[DFT (PBEsol)] HfMoN₂O₂ [C2/m]: lowest optical phonon at the zone centre (negative if imaginary) = -161.2 cm⁻¹
[PET-MAD-S 1.6 (machine-learned potential)] In₅P₂Sb₃ [Imm2]: lowest optical phonon at the zone centre (negative if imaginary) = 40.16 cm⁻¹
[PET-OMat-S (machine-learned potential)] Fe6AlAsN2 [I-42m]: lowest optical phonon at the zone centre (negative if imaginary) = 98.09 cm⁻¹
[SevenNet-l3i5 (machine-learned potential)] MgGaN [P4/nmm]: lowest optical phonon at the zone centre (negative if imaginary) = 77.67 cm⁻¹